SrRhInSn (R3m) was studied in r2SCAN meta-GGA, where its λ at the reflectance dip equals 580 nm and its reflectance at the local minimum of the reflection spectrum equals 47 %. Ca2 Mg1 Ni2 (C2/c) was studied in r2SCAN meta-GGA, where its λ at the reflectance dip equals 440 nm and its reflectance at the local minimum of the reflection spectrum equals 55 %. Within r2SCAN meta-GGA, Hf3 Rh4 Zn1 (R-3m) is found to have a λ at the reflectance dip of 530 nm and a reflectance at the local minimum of the reflection spectrum of 36 %. La3N2Br (P63/mmc) was studied in r2SCAN meta-GGA, where its λ at the reflectance dip equals 550 nm and its reflectance at the local minimum of the reflection spectrum equals 8 %. Ir2 Si1 Y2 (C2/c) was studied in r2SCAN meta-GGA, where its λ at the reflectance dip equals 520 nm and its reflectance at the local minimum of the reflection spectrum equals 40 %. Hg2 In1 Li8 (R-3m) was studied in r2SCAN meta-GGA, where its λ at the reflectance dip equals 440 nm and its reflectance at the local minimum of the reflection spectrum equals 32 %. Hf2Co3Ga (P63/mmc) was studied in r2SCAN meta-GGA, where its λ at the reflectance dip equals 600 nm and its reflectance at the local minimum of the reflection spectrum equals 54 %. Within r2SCAN meta-GGA, La3 Si5 (Cmcm) is found to have a λ at the reflectance dip of 560 nm and a reflectance at the local minimum of the reflection spectrum of 45 %. Ba8IrPdPt2 (Cmmm) was studied in r2SCAN meta-GGA, where its λ at the reflectance dip equals 430 nm and its reflectance at the local minimum of the reflection spectrum equals 29 %. Co1 Ga1 Ir2 (P4/mmm) was studied in r2SCAN meta-GGA, where its λ at the reflectance dip equals 600 nm and its reflectance at the local minimum of the reflection spectrum equals 52 %. Within r2SCAN meta-GGA, Zr2PtIn (P4/mmm) is found to have a λ at the reflectance dip of 400 nm and a reflectance at the local minimum of the reflection spectrum of 41 %. BaTiSe3 (C2221) was studied in r2SCAN+rVV10, where its λ at the reflectance dip equals 460 nm and its reflectance at the local minimum of the reflection spectrum equals 30 %. Within r2SCAN meta-GGA, YCdZn (P-62m) is found to have a λ at the reflectance dip of 400 nm and a reflectance at the local minimum of the reflection spectrum of 42 %. Al3 N1 Zr3 (Fd-3m) was studied in r2SCAN meta-GGA, where its λ at the reflectance dip equals 670 nm and its reflectance at the local minimum of the reflection spectrum equals 45 %. Within r2SCAN meta-GGA, Ca1 Cu1 Ge2 Ni1 (I-4m2) is found to have a λ at the reflectance dip of 580 nm and a reflectance at the local minimum of the reflection spectrum of 27 %. Ba1 Ge2 Zn2 (P4/nmm) was studied in r2SCAN meta-GGA, where its λ at the reflectance dip equals 750 nm and its reflectance at the local minimum of the reflection spectrum equals 43 %.